Q: What does DFT-LDA give for the (10-10) surface of VSn in P6/mmm (12.5 Å film)?
A: The vacuum work function is 4.18 eV.

Task: estimate the EV93 result for the (11-20) face of rhombohedral CsLuTe2 in R-3m (film thickness 4.4 Å).
Answer: E_vac − E_CBM 2.00 eV

Task: estimate the r²SCAN result for monoclinic CoPt2Ge4 in C2/m.
Answer: ΔE_f -0.27 eV per atom

Task: estimate the r²SCAN result for a Sc dopant on a Ca site (ScCa) in orthorhombic Ca2NbNi3As4 in C222 (1 out of 6).
Answer: density of states within about 0.4 eV of the Fermi energy 0.474 states/eV per atom

Q: What does HSE give for cubic Laves phase ThOs2?
A: The density of states within about 0.4 eV of the Fermi energy is 0.672 states/eV per atom.

Q: What does r²SCAN give for orthorhombic Sn4C2PSe in Amm2?
A: The mean atomic volume is 18.2 A^3/atom.

Q: What does GGA-PBEsol give for a neutral N interstitial defect (N_i) in hexagonal HfPdZn4 in P6/mmm (36-atom supercell, elemental reference states)?
A: The formation energy E_f is -0.58 eV.

Task: estimate the GGA-PBEsol result for the (100) surface of Ni3Cu2Ga in Cmmm (3.7 Å film).
Answer: surface energy γ 2.11 J m-2

Task: estimate the WC result for Zr substituting for La in La2Cu2O5 in P42/m (1 in 8).
Answer: density of states within about 0.4 eV of the Fermi energy 0.362 states/eV per atom

Task: estimate the r²SCAN result for a neutral Cd vacancy (site 2 of 2) in MgCd2Zn3O6 in Pm (24-atom cell).
Answer: average outward displacement of the defect's nearest neighbors 0.094 angstrom and greatest distance moved by any host atom 0.118 angstrom

Q: What does GGA-PBEsol give for the (110) face of tetragonal MoFe2Pt3 in P4/mmm (film thickness 3.8 Å)?
A: The mean NN distance is 2.540 angstrom, the height difference between the highest and lowest nuclei in the film is 1.885 angstrom and the shortest nearest-neighbor distance is 2.487 angstrom.

Task: estimate the rev-vdW-DF2 result for a (111) slab of columbium (thickness of about 11 Å, with substitution of the outermost Nb by W).
Answer: density of states within about 0.2 eV of the Fermi energy 1.261 states/eV per atom

Q: What does r2SCAN+SOC give for Ge substituting for Sb in SrCu2SnSb2 in P-3m1 (1 in 8)?
A: The density of states within about 0.4 eV of the Fermi energy is 0.226 states/eV per atom.

Q: What does GGA-PBEsol give for trigonal CsScCdCl6 in P312?
A: The mean atomic volume is 32.6 A^3/atom.

Task: estimate the GGA-PBEsol result for the (010) face of monoclinic YScMn2CSi2 in Cm (film thickness 9.2 Å).
Answer: total magnetic moment per atom 0.34 μB/atom

Task: estimate the GGA-PBEsol result for cubic HfZrRuRh in F-43m.
Answer: density of states within about 0.4 eV of the Fermi energy 0.756 states/eV per atom